## amorphous indium gallium zinc oxide with an atomic ratio of In:Ga:Zn = 4:1:1, In atom (bonded to 5 O; to 6 O without the defect; 3.71 Å from the defect) at an O vacancy (charge +2; the missing O was bonded to 2 In and 2 Zn; nearest metals In at 2.0 Å, Zn at 2.4 Å, In at 2.7 Å, Zn at 2.8 Å and In at 3.4 Å)
HSE06 on r²SCAN geometries results
remark: such values missed their lab check, which had only other elements; a learned potential made the glass; includes a lasting rearrangement of the glass; the sign means little, as η is near 1
quadrupole coupling C_Q of ¹¹⁵In: -108 MHz

## the gas-phase dissociative electron attachment e⁻ + AlHCl2 → AlHCl⁻ + Cl
B2GP-PLYP-D3(BJ)//ωB97X-D3(BJ) results
remark: not checked against measurements
thermochemical threshold energy at 0 K: 3.52 eV

## an O vacancy holding one H in amorphous In-Zn oxide (In:Zn = 1:3), mean over sites, Fermi level at the conduction band minimum, against ½O2 and ½H2
DFT-r2SCAN results
remark: a learned potential made the glass; not checked against measurements
formation energy (charge +1): 2.80 eV

## α-Al2O3(0001) slab with a fluorinated surface holding 15.3 F per nm², reaction Al* + 3 F* + 3 SiCl4(g) → Al vacancy + AlCl3(g) + 3 SiFCl3(g) at a top Al atom (originally bonded to 3 O and 3 F), A = 1.37 nm² per surface cell
RPBE//r²SCAN+rVV10 results
remark: r2SCAN+rVV10 missed its lab check on which materials etch
overall reaction energy per atom removed: 1.68 eV

## MoP (P-6m2, no. 187), freestanding 0.8-nm-thick (0001)-oriented thin film, 5 atomic planes, Mo termination on each side, ordered O adsorption on the top surface at 5.5 atoms nm⁻², [11-20] transport at 300 K
RPBE on rescaled r²SCAN geometries results
remark: not checked against measurements
ballistic conductance per width: 6.11 G₀/nm
ballistic conductance per cross-sectional area: 0.592 ×10¹⁵ S/m²
ratio to the bulk's ballistic conductance per area: 0.979
ratio to the bulk's conductivity (at the same constant relaxation time): 0.425

## free-standing defect-free H-phase MoS2 monolayer with one Ir adatom, at 2% biaxial tensile strain, at the highest point of the minimum-energy path through the sheet
r²SCAN+rVV10 results
deformation energy of the sheet: 6.40 eV

## Si-doped t-Hf0.5Zr0.5O2 (P42/nmc) with 6.25% cation substitution and 1.56% of O sites vacant, the vacancies left uncompensated, relaxed lattice parameters and positions (zero stress), one Hf15Zr15Si2O63 SQS, no configurational averaging
r²SCAN+rVV10 results
remark: the tetragonal cell is distorted, and is tetragonal only on average
density: 8.028 g/cm³

## the reaction Al(dmap)I2* → Al(dmap)I* + I* on Al/Ni-terminated NiAl(110), dmap: 1-dimethylamino-2-propoxide
rev-vdW-DF2 results
remark: this method missed its lab check; the barrier may be far too high, as the path may not begin at the reactant's lowest pose; the path may not begin at the reactant's pose; no saddle was found on the path
energy of the proposed path's top relative to the gas-phase reactant: -1.04 eV